Computed values

Formula  Symmetry  Case  Theory  Remark  Result
hexagonal BaI$_{2}$  -  electron transport  HSE06 with spin–orbit coupling  -  Seebeck coefficient at 300 K (doping 1e+18 per cm³) -409 μV/K; Seebeck coefficient at 300 K (doping 1e+19 per cm³) -218 μV/K; Seebeck coefficient at 300 K (doping 1e+20 per cm³) -71 μV/K
rhombohedral Ta$_{3}$Sb(PO$_{4}$)$_{6}$  R3, #146  -  r2SCAN meta-GGA  -  rms displacement along one axis at 0 K (Ta) 0.029 Å; rms displacement along one axis at 0 K (Sb) 0.037 Å; rms displacement along one axis at 0 K (P) 0.041 Å; rms displacement along one axis at 0 K (O) 0.063 Å
rhombohedral Ba$_{4}$Ta$_{2}$WO$_{12}$  R3m, #160  -  r2SCAN meta-GGA  -  powder d 2.19 pm/V; largest d with pump and harmonic polarised alike 3.16 pm/V; Miller ratio 0.054 pm/V
monoclinic CdCN$_{3}$H$_{6}$Br$_{3}$  C2/c, #15  -  r2SCAN+rVV10  without LO-TO splitting  top optical phonon 3644 cm⁻¹
NiPt2Se6  C2/m  -  HSE06 with spin–orbit coupling  -  undoped Seebeck coefficient (third, 300 K) -302 μV/K; undoped Seebeck coefficient (third, 600 K) -222 μV/K; undoped Seebeck coefficient (third, 900 K) -187 μV/K
monoclinic CuNbO$_{3}$  P2$_{1}$/c, #14  p-type carriers  r2SCAN with spin–orbit coupling  The undoped crystal's own electrons and holes change the coefficient by 10 μV/K or more up to 10¹⁸ per cm³ at 600 K and up to 10²⁰ at 900 K, and the second set's often at heavier doping and lower temperature too. Those values, of which some even have their sign reversed, hang on the gap, and on giving electrons and holes the same relaxation time. r2SCAN usually makes a gap too narrow. HSE06 gives these bands a gap of 1.80 eV  Seebeck coefficient at 900 K (doping 1e+18 per cm³) -409 μV/K; Seebeck coefficient at 900 K (doping 1e+19 per cm³) -127 μV/K; Seebeck coefficient at 900 K (doping 1e+20 per cm³) 412 μV/K; Seebeck coefficient at 900 K (doping 1e+21 per cm³) 242 μV/K
C6H4BrCu2N5  Cc  -  r2SCAN with spin–orbit coupling  The undoped crystal's own electrons and holes change the coefficient by 10 μV/K or more up to 10¹⁸ per cm³ at 900 K, and the second set's often at heavier doping and lower temperature too. Those values hang on the gap, and on giving electrons and holes the same relaxation time. r2SCAN usually makes a gap too narrow. HSE06 gives these bands a gap of 2.37 eV; The holes are so heavy that they may hop rather than move in bands, which the calculation assumes  undoped carriers of each sign (600 K) 3.5e+15 per cm³; undoped carriers of each sign (900 K) 4.5e+17 per cm³
monoclinic VOF$_{3}$  P2$_{1}$/c, #14  -  r2SCAN+rVV10  -  highest mode slope 2.8 cm-1/GPa; highest mode Gruneisen parameter 0.05; least Gruneisen parameter of modes from 50 cm-1 -0.13; bulk modulus 19 GPa
rhombohedral Lu$_{3}$ScO$_{6}$  R$\bar{3}$, #148  electron transport  r2SCAN with spin–orbit coupling  -  Seebeck coefficient at 300 K (doping 1e+18 per cm³) -401 μV/K; Seebeck coefficient at 300 K (doping 1e+19 per cm³) -211 μV/K; Seebeck coefficient at 300 K (doping 1e+20 per cm³) -68 μV/K; Seebeck coefficient at 300 K (doping 1e+21 per cm³) 1 μV/K
kesterite Cu$_{2}$ZnSnS$_{4}$  -  -  r2SCAN with spin–orbit coupling  The undoped crystal's own electrons and holes change the coefficient by 10 μV/K or more up to 10¹⁸ per cm³ at 600 K and up to 10¹⁹ at 900 K, and the second set's often at heavier doping and lower temperature too. Those values, of which some even have their sign reversed, hang on the gap, and on giving electrons and holes the same relaxation time. r2SCAN usually makes a gap too narrow. HSE06 gives these bands a gap of 1.32 eV  undoped Seebeck coefficient (a, 300 K) -592 μV/K; undoped Seebeck coefficient (a, 600 K) -270 μV/K; undoped Seebeck coefficient (a, 900 K) -175 μV/K; undoped Seebeck coefficient (c, 300 K) -543 μV/K; undoped Seebeck coefficient (c, 600 K) -257 μV/K; undoped Seebeck coefficient (c, 900 K) -147 μV/K
CuAuAl2Te4  I-4  -  HSE06 with spin–orbit coupling  -  undoped Seebeck coefficient (900 K) -517 μV/K
trigonal Bi$_{4}$SnS$_{7}$  P$\bar{3}$m1, #164  -  r2SCAN+rVV10  -  vibrational free energy (50 K) 25 meV/atom; vibrational free energy (100 K) 20 meV/atom; vibrational free energy (200 K) -5 meV/atom; vibrational free energy (298 K) -40 meV/atom; vibrational free energy (600 K) -192 meV/atom; vibrational free energy (1000 K) -453 meV/atom